Calculated properties

At the r²SCAN+rVV10 level, SiO2(101) (α-cristobalite, 4.9 single silanols per nm² as prepared) after adsorption of HF to a coverage of 4.9 per nm² (1.63 nm² supercell) shows a back bonds broken per computational cell of 0.0.